Calculations on the (11-20) surface of SrLaPt2P2 in P-3m1 (6.2 Å film) with r2SCAN+SOC yield a calculated band gap of 0.0 eV.